According to r²SCAN ΔSCF on r²SCAN+rVV10 geometries, a surface O atom (bonded to H and Hf, and to Al of the adsorbate; level with the adsorbate-free surface's top heavy atom) beside intact adsorbed Al(NMe2)3 on a-HfO2 (6.7 OH/nm²) (surface concentration Γ = 0.84 nm⁻²) (remark: its lab check passed, but had no case like this; one small patch, and a learned potential made the glass; at best metastable, as a reacted form is lower) has a core-level O 1s binding energy (from the vacuum level of the adsorbate-free surface, calibrated to one measured line) of 537.44 eV, a core-level O 1s binding-energy shift (relative to the substrate's own line) of 3.09 eV, an initial-state part of the O 1s shift (relative to the substrate's own line) of 1.59 eV and a final-state (screening) part of the O 1s shift (relative to the substrate's own line) of 1.50 eV.

According to HSE06 ΔSCF on r²SCAN+rVV10 geometries, an O atom (in C5H2F6O2; bonded to H and C; accepting an H bond from N, donating an H bond to O) of reacted hexafluoroacetylacetone (enol) (inserted into a surface Si-Si bond) on Si(100)-2×1 surface saturated with H–Si–Si–NH2 dimers, all oriented the same way within a row (surface concentration Γ = 0.85 nm⁻²) (remark: its lab check passed, but had no case like this; other products may be lower) has a core-level O 1s binding energy (from the vacuum level of the adsorbate-free surface, calibrated to one measured line) of 537.89 eV.

At the r²SCAN ΔSCF on r²SCAN+rVV10 geometries level, a surface O atom (bonded to 2 Ga, and to B of the adsorbate; level with the adsorbate-free surface's top heavy atom) beside reacted BCl3 (split into BCl2 (on Ga and O) and Cl (on Ga)) on clean β-Ga2O3(010) slab (surface concentration Γ = 0.73 nm⁻²) (remark: its lab check passed, but had no case like this; the surface is metastable, as it has a lower form; other products may be lower) shows a core-level O 1s binding energy (from the vacuum level of the adsorbate-free surface, calibrated to one measured line) of 537.90 eV, a core-level O 1s binding-energy shift (relative to the substrate's own line) of 1.55 eV, an initial-state part of the O 1s shift (relative to the substrate's own line) of 1.27 eV and a final-state (screening) part of the O 1s shift (relative to the substrate's own line) of 0.28 eV.

According to r²SCAN ΔSCF on r²SCAN+rVV10 geometries, a surface O atom (bonded to Ta, and to Ta of the adsorbate; 0.4 Å below the adsorbate-free surface's top heavy atom) beside the adsorbed product of the step O-Ta(NtBu)(NEt2)2* + H2O → O-Ta(NtBu)(NEt2)(OH)* + HNEt2 (earlier: Ta(NtBu)(NEt2)3 binds at O-H and loses NEt2 as HNEt2) on a-Ta2O5 (4.7 OH/nm²) (surface concentration Γ = 0.79 nm⁻²) (remark: its lab check passed, but had no case like this; one small patch, and a learned potential made the glass; the surface is metastable, as it has a lower form; the product may have lower forms) has a core-level O 1s binding energy (from the vacuum level of the adsorbate-free surface, calibrated to one measured line) of 536.02 eV, a core-level O 1s binding-energy shift (relative to the substrate's own line) of 0.78 eV, an initial-state part of the O 1s shift (relative to the substrate's own line) of 0.58 eV and a final-state (screening) part of the O 1s shift (relative to the substrate's own line) of 0.20 eV.

At the PBEsol ΔSCF on r²SCAN+rVV10 geometries level, a surface O atom (bonded to H and 2 Al, and to Hf of the adsorbate; donating 2 H bonds to O; 0.1 Å above the adsorbate-free surface's top heavy atom) beside the adsorbed product of the step O-H* + HfI4 → O-HfI3* + HI on hydroxylated (0001) surface of α-Al2O3 with a bridging OH density of 15.3 nm⁻² (surface concentration Γ = 0.73 nm⁻²) (remark: its lab check passed, but had no case like this; the product may have lower forms) shows a core-level O 1s binding energy (from the vacuum level of the adsorbate-free surface, calibrated to one measured line) of 535.94 eV and a core-level O 1s binding-energy shift (relative to the substrate's own line) of 1.60 eV.

At the RPBE ΔSCF on r²SCAN+rVV10 geometries level, an O atom (bonded to Si and Ti of the surface) of reacted SOCl2 (split into S (on Si and Ti), O (on Si and Ti) and 2 × Cl (on Ti)) on clean C54-TiSi2(001) (surface concentration Γ = 0.64 nm⁻²) (remark: its lab check passed, but had no case like this; the thin slab distorts; the surface is metastable, as it has a lower form; other products may be lower) shows a core-level O 1s binding energy (from the Fermi level, calibrated to one measured line) of 529.77 eV.

According to HSE06 ΔSCF on r²SCAN+rVV10 geometries, an O atom (in C3H7O; bonded to C, and to Ti of the surface) of the adsorbed product of the step Ti(OiPr)4 → Ti(OiPr)3* + OiPr* on bare (101) surface of anatase TiO2 (surface concentration Γ = 0.86 nm⁻²) (remark: its lab check passed, but had no case like this; the product may have lower forms) has a core-level O 1s binding energy (from the vacuum level of the adsorbate-free surface, calibrated to one measured line) of 536.36 eV and a core-level O 1s binding-energy shift (relative to the substrate's own line) of 0.71 eV.

According to HSE06 ΔSCF on r²SCAN+rVV10 geometries, a surface O atom (bonded to 3 La, and to Al of the adsorbate; 0.4 Å below the adsorbate-free surface's top heavy atom) beside the adsorbed product of the step O-H* + O-AlMe2* → (O)2AlMe* + CH4 (earlier: AlMe3 monomer binds at O-H and loses Me as CH4) on hydroxyl-terminated hexagonal La2O3(0001) with a surface OH density of 10.0 nm⁻² (surface concentration Γ = 0.83 nm⁻²) (remark: its lab check passed, but had no case like this; one of several forms of this termination; the surface is metastable, as it has a lower form; the product may have lower forms; a little less sure, as it converged slowly) has a core-level O 1s binding energy (from the vacuum level of the adsorbate-free surface, calibrated to one measured line) of 532.61 eV.

At the HSE06 ΔSCF on r²SCAN+rVV10 geometries level, a surface O atom (bonded to H and Zr, and to Zr of the adsorbate; 0.2 Å above the adsorbate-free surface's top heavy atom) beside the adsorbed product of the step (O)2Zr(NEtMe)2* + H2O → (O)2Zr(NEtMe)(OH)* + HNEtMe (earlier: Zr(NEtMe)4 binds at O-H and loses NEtMe as HNEtMe, then the grafted group loses NEtMe as HNEtMe to another O-H) on hydroxylated monoclinic ZrO2(-111), with 4.5 bridging OH per nm² (coverage 0.75 per nm²) (remark: its lab check passed, but had no case like this; the product may have lower forms) shows a core-level O 1s binding energy (from the vacuum level of the adsorbate-free surface, calibrated to one measured line) of 536.11 eV and a core-level O 1s binding-energy shift (relative to the substrate's own line) of 1.47 eV.

At the HSE06 ΔSCF on r²SCAN+rVV10 geometries level, an O atom (in CH3AlClO3; bonded to H and O; accepting an H bond from O, donating an H bond to O) of the adsorbed product of the step O-AlMeCl* + O3 → O-AlCl(CH2-OOOH)* (earlier: AlMe2Cl monomer binds at O-H and loses Me as CH4) on silanol-terminated SiO2 (α-cristobalite, (101) face) with 4.9 single ≡Si–OH sites per nm² (surface concentration Γ = 0.61 nm⁻²) (remark: its lab check passed, but had no case like this; the product may have lower forms; less sure, as electrons probably drifted into a level that the hole pulls down) shows a core-level O 1s binding energy (from the vacuum level of the adsorbate-free surface, calibrated to one measured line) of 539.67 eV and a core-level O 1s binding-energy shift (relative to the substrate's own line) of 1.72 eV.

According to PBEsol ΔSCF on r²SCAN+rVV10 geometries, a surface O atom (bonded to H and 2 Zn; 0.2 Å above the adsorbate-free surface's top heavy atom) beside intact adsorbed EtSH on hydroxylated wurtzite ZnO(0001) surface with 5.6 OH per nm² in bridge sites (surface concentration Γ = 0.92 nm⁻²) (remark: its lab check passed, but had no case like this; the slab has an unscreened polarization field; the slab's own field lowers the top's lines by roughly 0.2 eV against the substrate's; at best metastable, as a reacted form is lower; a bond of the surface opens) has a core-level O 1s binding energy (from the vacuum level of the adsorbate-free surface, calibrated to one measured line) of 534.39 eV and a core-level O 1s binding-energy shift (relative to the substrate's own line) of 0.87 eV.

According to PBEsol ΔSCF on r²SCAN+rVV10 geometries, a surface O atom (bonded to Si, and to Zr of the adsorbate; level with the adsorbate-free surface's top heavy atom) beside reacted Zr(NMe2)4 (turned into C8H25N4Zr (with H from the slab, on O)) on Si0.5Ge0.5(100), with OH on each dimer's Si and H on its Ge, on alternate sides of the row (coverage 0.82 per nm²) (remark: its lab check passed, but had no case like this; one random arrangement of the alloy; other products may be lower) has a core-level O 1s binding energy (from the vacuum level of the adsorbate-free surface, calibrated to one measured line) of 534.71 eV.

At the RPBE ΔSCF on r²SCAN+rVV10 geometries level, a surface O atom (bonded to Ir, and to S of the adsorbate; 0.9 Å above the adsorbate-free surface's top heavy atom) beside reacted SOCl2 (split into ClOS (on Ir and O) and Cl (on Ir)) on Ir(111)-(2×2) with 0.25 ML of O in fcc sites (surface concentration Γ = 0.98 nm⁻²) (remark: other products may be lower) shows a core-level O 1s binding energy (from the Fermi level, calibrated to one measured line) of 530.81 eV.